Calculated properties

Crystal & System & Method & TS distance between the Si and Ge atoms that become bonded [angstrom] & TS distance between the H and Ge atoms that become bonded [angstrom] & TS bond length of the Si–H bond that is cleaved [angstrom] & Lower-bound estimate of the transition structure's imaginary frequency [cm^-1] \\
\hline
clean germanium (111) surface with a 2×2 array of adatoms & reaction Si3H8(g) → SiH(SiH3)2* + H* (dissociative adsorption; SiH(SiH3)2 goes to the Ge rest atom and H to the Ge adatom) at an adatom and the nearest rest atom (bare Ge and bare Ge), surface cell area 1.66 nm² & r2SCAN+rVV10 & 2.63 & 1.90 & 1.65 & 93 \\